Sc4Ir3Ag (space group R-3m), (11-20) surface, 11.4 Å film by vdW-DF3-opt2 => work function 4.13 eV
Nb2Ni (space group P4/nmm) by vdW-DF3-opt2 => density of states within about 0.4 eV of the Fermi level 0.910 states/eV per atom
Co3Mn3Si2(11-20) (space group R3m), 3.9 Å film by r2SCAN => magnetic moment 1.99 μB/atom
CoFe7(11-20) (space group P-6m2), 3.6 Å film by r2SCAN (remark: doubtful: the cells may differ in a second way, such as a distortion that only some of them made, so their differences needn't come from the stated change) => surface energy 0.63 J/m2
NiPt5As (space group Pmmm) by HSE06 (remark: doubtful: the run may have ended in a false, metastable or unconverged electronic or spin state) => density of states within about 0.4 eV of the Fermi level 0.359 states/eV per atom, largest spin moment on one atom 1.591 μB
Ni3Cu3Pt2Fe2 (space group Pm) by r2SCAN (remark: doubtful: it includes the strain energy of another functional's geometry) => energy of mixing from FePtNi3 and FePtCu3 in the R3m structure 25.19 meV/atom
HgAu3LiHf (space group Cm) by PBEsol => formation energy -0.35 eV/atom
W2Ti2C3(001) (space group C2/m), 5.1 Å film by r2SCAN => surface energy 2.76 J/m2